Calculated properties

CdAlSbTe (space group R3m); r2SCAN+rVV10 and r2SCAN; largest longitudinal e 0.10 C/m²; largest longitudinal d 1.3 pC/N; largest shear d 1.2 pC/N; size of hydrostatic d 0.7 pC/N; largest longitudinal g 12.4 mV m/N; largest thickness coupling k2 0.1 %
CdMg2O3 (space group Cc); r²SCAN; highest polar longitudinal frequency 655 cm-1
NaSCN (space group Pnma), holes; HSE06 + SOC; Seebeck coefficient at 900 K (doping 1e+18 per cm³) 763 μV/K; Seebeck coefficient at 900 K (doping 1e+19 per cm³) 565 μV/K; Seebeck coefficient at 900 K (doping 1e+20 per cm³) 367 μV/K; Seebeck coefficient at 900 K (doping 1e+21 per cm³) 176 μV/K
ZrZnCu2S4 (space group I-42m); r²SCAN (remark: signs depend on the cell's orientation); ions' part of the Pockels coefficient (r41) -1.33 pm/V; ions' part of the Pockels coefficient (r63) -0.47 pm/V
CdAs2 (space group P41212), absolute temperature 600 K; r2SCAN+rVV10; cubic forces at classical thermal displacements percent of harmonic 27; four phonon percent of heat carrying phonons scattering 21; tunnelling percent of conductivity 8
AgCoS2 (space group P63/mmc), at 300 K; r²SCAN; lattice thermal conductivity (a) 26 W/(m K); lattice thermal conductivity (b) 26 W/(m K); lattice thermal conductivity (c) 16 W/(m K)
Bi2GeO5 (space group Cmc21); r²SCAN; highest mode slope -0.8 cm-1/GPa; highest mode Gruneisen parameter -0.07; least Gruneisen parameter of modes from 50 cm-1 -0.8; bulk modulus 66 GPa
Sr2P2Se6 (space group P21/c), absolute temperature 300 K; r2SCAN+rVV10; median free path (heat carriers) 29 nm; median speed (heat carriers) 1.8 km/s; median lifetime (heat carriers) 13 ps